First-principles data

When MnFeVO4 (P4122) is calculated with r2SCAN+U, the density is 4.89 g/cm³ and the decomposition energy (negative if stable) is 20 meV/atom.
Experimentally, CsSb (P212121) has a density of 4.58 g/cm³ (X-ray). We ran r2SCAN+rVV10 on CsSb (P2_12_12_1) and found that its density is 4.57 g/cm³, its decomposition energy (negative if stable) is -36 meV/atom and its E_coh per atom is 2.41 eV atom⁻¹.
When Y12Mg3Pd2 (I4/mmm) is calculated with r2SCAN meta-GGA, the density is 4.55 g/cm³, the E_coh per atom is 3.91 eV atom⁻¹ and the N(EF) is 0.91 per eV per atom.
When PtRb2C2 (P-3m1) is calculated with r2SCAN+rVV10, the density is 5.05 g/cm³ and the E_coh per atom is 4.77 eV atom⁻¹.
We ran r2SCAN meta-GGA on AlCo8 (I4/mmm) and found that its density is 8.30 g/cm³, its decomposition energy (negative if stable) is 49 meV/atom, its E_coh per atom is 4.67 eV atom⁻¹ and its N(EF) is 0.57 per eV per atom.
We ran r2SCAN meta-GGA on Dion–Jacobson Ta3Ba2CsO10 and found that its density is 7.38 g/cm³, its decomposition energy (negative if stable) is -7 meV/atom and its E_coh per atom is 6.74 eV atom⁻¹.
We ran r2SCAN+rVV10 on AuNaTe (R-3c) and found that its density is 6.75 g/cm³, its decomposition energy (negative if stable) is 75 meV/atom and its E_coh per atom is 2.99 eV atom⁻¹.
When ordered Sn0.5Ge0.5Se (R-3m) is calculated with DFT (PBE), the density is 5.75 g/cm³, the E_coh per atom is 3.35 eV atom⁻¹ and the N(EF) is 0.01 per eV per atom.
We ran r2SCAN meta-GGA on BeLi2C (Cmcm) and found that its density is 1.51 g/cm³ and its E_coh per atom is 3.62 eV atom⁻¹.
We ran r2SCAN meta-GGA on NiCrO4 (Cmcm) and found that its density is 4.27 g/cm³, its decomposition energy (negative if stable) is -91 meV/atom and its E_coh per atom is 4.90 eV atom⁻¹.
When Pt2CaB (P6_222) is calculated with r2SCAN meta-GGA, the density is 11.26 g/cm³, the decomposition energy (negative if stable) is -9 meV/atom, the E_coh per atom is 5.78 eV atom⁻¹ and the N(EF) is 0.41 per eV per atom.
When BeCrGdB6 (Imm2) is calculated with DFT (PBE), the density is 5.83 g/cm³, the decomposition energy (negative if stable) is 71 meV/atom, the E_coh per atom is 5.85 eV atom⁻¹ and the N(EF) is 0.31 per eV per atom.
In experiments on TaNaO3 (perovskite type, Pnma), the density is 7.119 g/cm³ (X-ray cell volume). When TaNaO3 (R3c) is calculated with r2SCAN meta-GGA, the density is 7.07 g/cm³, the decomposition energy (negative if stable) is -54 meV/atom and the E_coh per atom is 6.41 eV atom⁻¹.
When NHCl4 (P-1) is calculated with r2SCAN+D4, the density is 1.93 g/cm³.
We ran r2SCAN+rVV10 on BiBa3O3Br3 (Pnma) and found that its density is 5.54 g/cm³, its decomposition energy (negative if stable) is -29 meV/atom and its E_coh per atom is 4.72 eV atom⁻¹.
We ran r2SCAN meta-GGA on Fe4NaS2 (P4_2/mnm) and found that its density is 5.17 g/cm³, its decomposition energy (negative if stable) is 268 meV/atom, its E_coh per atom is 3.95 eV atom⁻¹ and its N(EF) is 0.24 per eV per atom.
When TcLiO4 (F-43m) is calculated with DFT (PBE), the density is 1.83 g/cm³, the decomposition energy (negative if stable) is -191 meV/atom and the E_coh per atom is 5.24 eV atom⁻¹.
In experiments on PtB (P63/mmc), the density is 17.25 g/cm³ (hexagonal, theoretical density). When PtB (P6_3/mmc) is calculated with r2SCAN meta-GGA, the density is 15.54 g/cm³, the E_coh per atom is 5.87 eV atom⁻¹ and the N(EF) is 0.43 per eV per atom.
When V2SrO6 (Pmn2_1) is calculated with r2SCAN+rVV10, the density is 3.29 g/cm³, the decomposition energy (negative if stable) is 116 meV/atom and the E_coh per atom is 5.96 eV atom⁻¹.
When Sr2Bi3F13 (Cm) is calculated with DFT (PBE), the density is 5.99 g/cm³, the decomposition energy (negative if stable) is 37 meV/atom and the E_coh per atom is 4.32 eV atom⁻¹.
We ran r2SCAN meta-GGA on CuMnO(PO4) (C2/c) and found that its density is 4.32 g/cm³, its decomposition energy (negative if stable) is 20 meV/atom and its E_coh per atom is 4.99 eV atom⁻¹.
We ran r2SCAN meta-GGA on AlRhCoTa (F-43m) and found that its density is 10.86 g/cm³, its decomposition energy (negative if stable) is 42 meV/atom, its E_coh per atom is 6.07 eV atom⁻¹ and its N(EF) is 0.15 per eV per atom.
When VAg2LiO4 (Pmn2_1) is calculated with r2SCAN+rVV10, the density is 5.43 g/cm³, the decomposition energy (negative if stable) is 26 meV/atom and the E_coh per atom is 4.72 eV atom⁻¹.
When NaNiPO4·3H2O (P3) is calculated with r2SCAN+U+rVV10, the density is 2.91 g/cm³.